Compound	Space group	System	Functional	Remark	Result	experiment
NiPdIn2	#123	strained +4.5% in shear between [001] and [100]	HSE	-	lowest Γ-point phonon frequency excluding acoustic modes (imaginary reported as negative) 56.02 1/cm	-
AuRbCs3I2Cl	#6	-	r²SCAN	-	computed band gap 3.72 eV	-
1T-HfS2	-	+1.5% (0001) biaxial strain	GW (G0W0@r2SCAN)	-	computed band gap 2.28 eV	unstrained HfS2 (P-3m1): band gap = 1.9 eV
Sn2CdZnSc2	#38	-	HSE	-	computed band gap 0.00 eV	-
GaIn5N6	#156	-	HSE	-	computed band gap 0.87 eV	-
PbCdF6	#148	+3% (0001) biaxial strain	LAK	-	computed direct gap E_g,dir 3.111 eV	-
InPd6Ti	#123	-	r²SCAN	-	room-temperature resistivity 15.5 μΩ·cm	-
MoNb4	#87	+1% (001) biaxial strain	PET-OMAD-S (machine-learned potential)	without LO-TO splitting	highest phonon wavenumber at q = 0 (without LO–TO splitting) 209 1/cm	-
Ta2Se5	#15	-	r²SCAN	-	crystal density 7.244 g/cm³; mean NN distance 2.437 angstrom; cell parameter a 15.77 angstrom; lattice parameter b 6.546 angstrom; c lattice constant 6.949 angstrom; lattice angle β of the conventional cell 104.6 °	-
WHfS2Te2	#187	-	LDA	-	volume 22.0 Å3/atom	-
Al5CuNbTi	#123	-	GGA-PBEsol	-	D(E) averaged from about 0.2 eV below to about 0.2 eV above E_F 0.736 states/eV per atom; G_H 74.37 GPa; isotropic Young's modulus in the Voigt–Reuss–Hill (VRH) scheme 186.0 GPa; elastic stiffness coefficient c11 194.5 GPa; elastic stiffness coefficient c12 122.5 GPa; elastic stiffness coefficient c13 68.26 GPa	-
ScYAsTe	#160	-	GGA-PBEsol	-	formation energy per atom -1.44 eV/atom	-